Compound	Space group	Case	Method	Remark	Result
V2O3 (001)	No. 12	film thickness 12.9 Å	GGA-PBEsol	-	DOS near EF (about ±0.2 eV) 0.603 states/eV per atom; degree of spin polarisation around EF 18.87 %; maximum atom-resolved spin moment 0.905 μ_B
LuB2C (010)	No. 55	film thickness 13.5 Å	r²SCAN+D4	-	DOS near EF (about ±0.2 eV) 0.219 states/eV per atom
Ti2NiAs	No. 11	-	SCAN+rVV10	-	DOS near EF (about ±0.2 eV) 0.724 states/eV per atom
Ba2ZnAl2 (010)	No. 71	film thickness 6.8 Å	HISS+SOC	doubtful	DOS near EF (about ±0.2 eV) 0.713 states/eV per atom
BaMnFeAs2	I-4m2	-	r²SCAN+rVV10	-	DOS near EF (about ±0.2 eV) 0.689 states/eV per atom; degree of spin polarisation around EF -28.52 %; maximum atom-resolved spin moment 3.905 μ_B
Sc2SiSe (001)	No. 63	film thickness 7.4 Å	r²SCAN	doubtful: the average over energy may be far from the value at the Fermi level itself, and can even change the other way	DOS near EF (about ±0.2 eV) 0.673 states/eV per atom
Rb2WBr6	No. 225	-	r²SCAN	-	DOS near EF (about ±0.2 eV) 1.227 states/eV per atom
Pt6Cu5Sb	-	(001) surface slab, thickness ≈ 12 Å, indices referred to the ordered cell	vdW-DF-C09	-	DOS near EF (about ±0.2 eV) 0.454 states/eV per atom
NbMo	-	(110) surface slab, around 9 Å in thickness	BEEF-vdW	-	DOS near EF (about ±0.2 eV) 0.930 states/eV per atom
Mg2PdAu8 (110)	No. 12	film thickness 11.6 Å	r²SCAN+SOC	-	DOS near EF (about ±0.2 eV) 0.298 states/eV per atom
Tm2Ni2Al	No. 71	-	HSE	-	DOS near EF (about ±0.2 eV) 0.464 states/eV per atom; degree of spin polarisation around EF 0.69 %; maximum atom-resolved spin moment 2.000 μ_B
Ti2ZnSn (100)	No. 139	film thickness 8.0 Å	r²SCAN	-	DOS near EF (about ±0.2 eV) 0.980 states/eV per atom
ZrBi	No. 129	-	GGA-PBEsol	-	DOS near EF (about ±0.2 eV) 0.580 states/eV per atom; Fermi-surface average of vF 5.247 10⁵ m/s
PdAuCuSn2 (11-20)	No. 156	film thickness 8.8 Å	AM05	-	DOS near EF (about ±0.2 eV) 0.378 states/eV per atom
Co2CuAl4 (110)	No. 139	film thickness 9.8 Å	GGA-PBEsol	-	DOS near EF (about ±0.2 eV) 0.933 states/eV per atom; degree of spin polarisation around EF -40.65 %; maximum atom-resolved spin moment 1.039 μ_B
VO2	-	(110) film, about 13 Å thick	r²SCAN	-	DOS near EF (about ±0.2 eV) 0.267 states/eV per atom; degree of spin polarisation around EF 100 %; maximum atom-resolved spin moment 1.086 μ_B
EuFe2Si2	No. 139	-	PBEsol+U+SOC	-	DOS near EF (about ±0.2 eV) 1.234 states/eV per atom; maximum atom-resolved spin moment 6.393 μ_B; maximum absolute site-resolved orbital moment m_orb 0.754 μ_B
TaAu5 (110)	No. 123	film thickness 8.2 Å	LDA	-	DOS near EF (about ±0.2 eV) 0.605 states/eV per atom
Hf5Co4Pd (110)	No. 123	film thickness 8.8 Å	r²SCAN	-	DOS near EF (about ±0.2 eV) 0.658 states/eV per atom; degree of spin polarisation around EF 7.02 %; maximum atom-resolved spin moment 1.526 μ_B
Mg3Y3PtPd2	P-62m	-	GGA-PBEsol	-	DOS near EF (about ±0.2 eV) 0.746 states/eV per atom; modulus of rigidity (Hill average) 23.97 GPa; VRH Young's modulus 65.50 GPa; elastic stiffness c11 111.4 GPa; elastic stiffness c12 64.28 GPa; elastic stiffness c13 71.14 GPa
Pd4P	No. 88	-	v2-sregTM	-	DOS near EF (about ±0.2 eV) 0.415 states/eV per atom
HfFeB4 (110)	No. 65	film thickness 11.1 Å	GGA-PBEsol	-	DOS near EF (about ±0.2 eV) 0.466 states/eV per atom
Au4Al (010)	No. 65	film thickness 19.5 Å	GGA-PBEsol	-	DOS near EF (about ±0.2 eV) 0.303 states/eV per atom
Y4SnC2Bi (11-20)	No. 187	film thickness 7.2 Å	GGA-PBEsol	-	DOS near EF (about ±0.2 eV) 0.331 states/eV per atom